Q: What does LAK on r2SCAN geometries give for an O atom (bonded to 2 Ga and 1 Zn; 2.88 Å from the defect) at an O vacancy (charge +2; the missing O was bonded to 3 In and 1 Ga; nearest metals In at 2.2 Å, Ga at 2.4 Å, In at 2.4 Å, In at 2.6 Å and Ga at 3.4 Å) in InGaZnO4 with an amorphous structure (remark: such values missed their lab check; a learned potential made the glass)?
A: The NQCC C_Q for ¹⁷O is 5.15 MHz.